Compound & System & Method & Remark & Result \\
\hline
(110)-oriented silicon with hydrogen surface termination outside the reaction site & band of the Si-H stretch of SiH bonded to three Si (mixed with the As-H stretch of AsH2 bonded to Si; 3 modes per cell) at the reacting site after the step AsH3(g) → AsH2* + H* (at two bonded surface atoms (bare Si and bare Si)), 1.3 nm² supercell & PBEsol & not checked against measurements; the product may have lower forms; rough, from few k-points & in-plane IR intensity per cell (x + y) 150 km/mol \\
OH-terminated α-cristobalite SiO$_2$(101) with 4.9 single Si-OH groups per nm² & band of the O-H stretch of weakly hydrogen-bonded OH bonded to Hf and Si (mixed with the O-H stretch of hydrogen-bonded OH bonded to Si; one mode per cell) at the reacting site after the step O-HfCl3* + glycol → O-HfCl2(OCH2CH2OH)* + HCl (earlier: HfCl4 binds at O-H and loses Cl as HCl), 1.6 nm² supercell & rev-vdW-DF2 & not checked against measurements; the product may have lower forms & out-of-plane IR intensity per cell 0.0 km/mol \\
a-Si$_3$N$_4$ with NH$_2$ and NH surface densities of 4.3 and 4.3 nm⁻² & band of the twist of NH2 bonded to Hf and Si (one mode per cell) at the reacting site after the step N-H* + HfCl4 → N-HfCl3* + HCl, 1.2 nm² supercell & r2SCAN+rVV10 & not checked against measurements; one small patch, and a learned potential made the glass; the product may have lower forms & out-of-plane IR intensity per cell 0.0 km/mol \\
amorphous InGaZnO$_4$ with 6.9 OH/nm² & band of the O-H stretch of weakly hydrogen-bonded OH bonded to Ga (one mode per cell) at the reacting site before the step O-H* + O-ZnEt* → (O)2Zn* + C2H6 (earlier: ZnEt2 binds at O-H and loses Et as C2H6), 1.2 nm² supercell & r2SCAN+rVV10 & not checked against measurements; one small patch, and a learned potential made the glass & out-of-plane IR intensity per cell 0.6 km/mol \\
uncovered (0001) face of ruthenium & band of the bend of CH bonded to two C and Co (mixed with the C-C stretch of CH bonded to two C and Co; the 3rd highest in wavenumber of 6 such; 2 modes per cell) at the reacting site after the step CoCp(CO)2 → Co(C5H5)(CO)* + CO*, 1.0 nm² supercell & rev-vdW-DF2 & not checked against measurements; the product may have lower forms & out-of-plane IR intensity per cell 0.5 km/mol \\
AlN(10$\bar{1}$0) surface with each top-layer Al capped by one OH and each top-layer N by one H & band of the O-H stretch of weakly hydrogen-bonded OH bonded to Al and Mo (one mode per cell) at the reacting site after the step O-H* + MoO2Cl2 → O-MoO2Cl* + HCl, 0.9 nm² supercell & PBEsol & not checked against measurements; the product may have lower forms; rough, from few k-points & in-plane IR intensity per cell (x + y) 230 km/mol \\